Calculated properties

Calculations on AlBNP in Pmc21, #26 ((001) biaxial strain, ε_∥ = +3%, ε_⊥ = 0) with HSE12s yield a theoretical smallest valence-to-conduction band gap at the same k-point of 1.467 eV.
With r2SCAN, we obtain for CaLa2YRu in P4/mmm, #123 (constrained to the SrLa2YRu lattice) a ρλ figure of merit for c-axis transport of 21.19 10⁻¹⁶ Ω m².
With MN12-SX, we obtain for BaMoO4 in Cmcm, #63 a theoretical smallest valence-to-conduction band gap at the same k-point of 5.713 eV. Experiment gives BaMoO4 (scheelite, I41/a) an optical gap of 4.3 eV (powder, solid-state synthesis at 900 C, crystallite size 154 nm, UV-Vis absorption).
With PBEsol, we obtain for K2BaCd2O4 in C2/m, #12 a theoretical electronic band gap of 1.45 eV.
Calculations on Co2ZnSi in Cmmm, #65 with rMS-RPBEl yield a mean atomic volume of 10.9 Å³ per atom.
With PET-MAD-S 1.6 (machine-learned potential), we obtain for ordered Ge0.5Si0.5O2 in Cmmm, #65 (ε_biax = +2% in the (001) plane) a mean atomic volume of 8.8 Å³ per atom.
Calculations on B2 PdIn (+1.6% strain applied along the [110] axis) with LDA yield a mean density of states in a window of roughly ±0.2 eV centred on E_F of 0.342 states/eV per atom, a mean magnitude of the group velocity on the Fermi surface of 10.09 10⁵ m/s, a strain-induced change in total energy of 0.974 meV atom⁻¹ and a uniaxial stress (tension positive) of 1.616 GPa.
Calculations on Pd5Ag3 in Cmmm, #65 (+1.6% strain applied along the [010] axis) with PET-OMAD-S (machine-learned potential) yield a minimum optical phonon frequency ω_min at the Γ point (imaginary modes negative) of 92.06 1/cm.